DFT results

Q: What does LDA give for W₃MoRu₂ in Cmmm (with the lattice vectors of Nb₃MoRu₂)?
A: The density of states N(E) averaged over approximately E_F ± 0.2 eV is 0.970 states/eV per atom.

Task: estimate the LDA result for VMoPd in P4/nmm.
Answer: density of states N(E) averaged over approximately E_F ± 0.2 eV 0.939 states/eV per atom

Task: estimate the OFR2 result for Zr2CuAs4 in P-4m2 (-1.5% biaxial strain in the (001) plane).
Answer: density of states N(E) averaged over approximately E_F ± 0.2 eV 0.226 states/eV per atom

Q: What does WC give for BaAuZnIn in R3m?
A: The density of states N(E) averaged over approximately E_F ± 0.2 eV is 0.767 states/eV per atom and the mean magnitude of the group velocity on the Fermi surface is 3.877 10⁵ m/s.

Task: estimate the WC result for YGe₃ in Cmcm.
Answer: density of states N(E) averaged over approximately E_F ± 0.2 eV 0.311 states/eV per atom

Q: What does PBEsol give for cobalt monosilicide in Immm?
A: The density of states N(E) averaged over approximately E_F ± 0.2 eV is 0.567 states/eV per atom and the mean magnitude of the group velocity on the Fermi surface is 2.872 10⁵ m/s.

Task: estimate the r2SCAN+SOC result for Lu3N2 in P-3m1 (on the lattice of Sc3N2).
Answer: density of states N(E) averaged over approximately E_F ± 0.2 eV 0.250 states/eV per atom

Task: estimate the LDA result for YZrZn₄ in F4̄3m.
Answer: density of states N(E) averaged over approximately E_F ± 0.2 eV 1.179 states/eV per atom